BiInNi (space group P6_3mc) by PBEsol+DMFT -> largest long-lived d-shell local moment in the paramagnetic state 0.070 μB, instantaneous d-shell moment (maximum over sites) 0.944 μB, quasiparticle mass renormalization 1.192
BiLiRhY (space group F-43m) by PBEsol+DMFT -> largest long-lived d-shell local moment in the paramagnetic state 0.031 μB, instantaneous d-shell moment (maximum over sites) 1.124 μB
NiInSn (space group Ima2) by PBEsol+DMFT -> largest long-lived d-shell local moment in the paramagnetic state 0.068 μB, instantaneous d-shell moment (maximum over sites) 0.977 μB, quasiparticle mass renormalization 1.171
LaPdSi (space group I4_1md) by PBEsol+DMFT -> largest long-lived d-shell local moment in the paramagnetic state 0.025 μB, instantaneous d-shell moment (maximum over sites) 0.755 μB, quasiparticle mass renormalization 1.007
GePdSi (space group P-62m) by PBEsol+DMFT -> largest long-lived d-shell local moment in the paramagnetic state 0.010 μB, instantaneous d-shell moment (maximum over sites) 0.752 μB, quasiparticle mass renormalization 1.008
CuCoP (space group P4/nmm) by PBEsol+DMFT -> largest long-lived d-shell local moment in the paramagnetic state 0.175 μB, instantaneous d-shell moment (maximum over sites) 1.368 μB, quasiparticle mass renormalization 1.231
molybdenum phosphide (space group P-6m2), +1.5% equibiaxial strain in (11-20) by PBEsol+DMFT -> largest long-lived d-shell local moment in the paramagnetic state 0.040 μB, instantaneous d-shell moment (maximum over sites) 1.721 μB, quasiparticle mass renormalization 1.093
CuNiSiSr (space group P6_3mc) by PBEsol+DMFT -> largest long-lived d-shell local moment in the paramagnetic state 0.036 μB, instantaneous d-shell moment (maximum over sites) 0.916 μB, quasiparticle mass renormalization 1.107
Co4Ga3In3Mn2 (space group I4/mmm) by PBEsol+DMFT -> largest long-lived d-shell local moment in the paramagnetic state 2.868 μB, instantaneous d-shell moment (maximum over sites) 3.178 μB
AgAlMn2O4 (space group I-42m) by PBEsol+DMFT (remark: not the ground state) -> largest long-lived d-shell local moment in the paramagnetic state 4.818 μB, instantaneous d-shell moment (maximum over sites) 4.837 μB
IrRhTaZn (space group I-4m2) by PBEsol+DMFT -> largest long-lived d-shell local moment in the paramagnetic state 0.005 μB, instantaneous d-shell moment (maximum over sites) 1.188 μB, quasiparticle mass renormalization 1.030
C2MoSiW2 (space group Amm2) by PBEsol+DMFT -> largest long-lived d-shell local moment in the paramagnetic state 0.195 μB, instantaneous d-shell moment (maximum over sites) 1.751 μB, quasiparticle mass renormalization 1.107
titanium nitride (space group P6_3/mmc) by PBEsol+DMFT -> largest long-lived d-shell local moment in the paramagnetic state 0.081 μB, instantaneous d-shell moment (maximum over sites) 1.435 μB, quasiparticle mass renormalization 1.174
LiPtTiTl (space group F-43m) by PBEsol+DMFT -> largest long-lived d-shell local moment in the paramagnetic state 0.000 μB, instantaneous d-shell moment (maximum over sites) 1.649 μB
pyrophanite (MnO3Ti) (space group R-3) by PBEsol+DMFT (remark: not the ground state) -> largest long-lived d-shell local moment in the paramagnetic state 4.807 μB, instantaneous d-shell moment (maximum over sites) 4.827 μB
K2TlVSe4 (space group I-42m) by PBEsol+DMFT -> largest long-lived d-shell local moment in the paramagnetic state 0.000 μB, instantaneous d-shell moment (maximum over sites) 1.743 μB